Within LDA, rhombohedral InAl<sub>2</sub>BP<sub>4</sub> [R3m] (remark: without LO-TO splitting) is found to have a highest phonon wavenumber at q = 0 (without LO–TO splitting) of 729 1/cm.
Within r²SCAN, Zr6TiGeO16 [C2] (-3.6% biaxial strain in the (001) plane) is found to have a hole effective mass m<sub>h</sub>* harmonically averaged over directions of 2.063 m_e and a direction-averaged in-plane stress σ<sub>ip</sub> (positive for tension) of -10.21 GPa.
Within HSE06, Y2O3 [R-3c] is found to have a theoretical band gap of 6.08 eV. As measured, Y2O3 (Ia-3) has a band gap of 5.6 eV (approximate).
monoclinic Ba<sub>4</sub>Cu<sub>2</sub>O<sub>3</sub>Se<sub>3</sub> [Cm] was studied in r²SCAN+D4, where its theoretical E<sub>g</sub>^dir equals 0.529 eV.
Within PBE, Cu2FI [Pmc21] is found to have a theoretical E<sub>g</sub>^dir of 1.159 eV.
Within SevenNet-l3i5 (machine-learned potential), tetragonal ordered Ba<sub>0.5</sub>Sr<sub>0.5</sub>ZrO<sub>3</sub> [P4/mmm] is found to have an atomic volume of 15.1 Å3/atom.
Within LDA, monoclinic ordered In<sub>0.5</sub>Ga<sub>0.5</sub>AlS<sub>3</sub> [Cm] is found to have a mean distance between the S site and its first-shell neighbors of 2.317 Å.
rhombohedral Ca<sub>3</sub>AsPO<sub>8</sub> [R3m] (+2% [11-20] uniaxial strain) was studied in HSE06@PBE, where its theoretical E<sub>g</sub>^dir equals 6.363 eV.